Simulation summary

| Crystal | Symmetry | Case | Functional | Density of states within about 0.4 eV of the Fermi level [states/eV per atom] |
|---|---|---|---|---|
| ThNi2 | Fd-3m, #227 | Pt at the Ni position, 1 in 16 | r2SCAN+rVV10 | 0.949 |